Computed values

With RPBE//rev-vdW-DF2, we obtain for BH$_2$ adsorbed on Ir(211) with an F precoverage of 14.6 nm⁻² (simulation cell of 1.09 nm² in the surface plane) (remark: the same calculation in rev-vdW-DF2 missed its lab check on clean surfaces; the layer rearranges into a higher form than its reference, and a lower one may exist; the layer has a lower arrangement that the search missed) a formation energy (against BH3(g) and H2(g)) of -0.88 eV.

With r²SCAN+rVV10, we obtain for zinc blende Al$_{0.67}$Sc$_{0.33}$N co-doped with 2.08% Zn and 2.08% Hf on the cation sites (zero pressure, one Al$_{30}$Sc$_{16}$HfZnN$_{48}$ SQS) (remark: the same calculation in HSE06 missed its lab check) a computed band gap (counting any defect levels) of 2.77 eV.

Calculations on the band of the C-H stretch of CH3 bonded to Mo and Si (the 2nd highest in wavenumber of 3 such; one mode per cell) at the reacting site before the step F* + SiMe3* → SiMe3F (earlier: SiMe3F dissociates at its bond to F) on pristine Mo(110) (lateral cell size 1.1 nm²) with rev-vdW-DF2 yield a mean length of the stretching bonds of 1.133 Å.

Calculations on vacancy-assisted Mn migration in hexagonal NbB$_2$ (niobium diboride) (space group No. 191) (Nb-site substitutional–vacancy pair, vacancy also on the Nb site) with optB86b-vdW on r²SCAN geometries yield a magnetic moment of Mn (at the transition state) of 1.92 μB.